Simulation summary

A-gadolinium sesquioxide / HSE06+BSE (remark: doubtful: the k-points may have missed a band edge, or a crossing of bands) / excitation energy of the lowest-lying bright excitonic state 5.330 eV
HfSiO4 in I41/amd, +0.5% biaxial strain in the (001) plane / HSE06+BSE / excitation energy of the lowest-lying bright excitonic state 6.538 eV / n<sub>BSE</sub>(589 nm) 2.017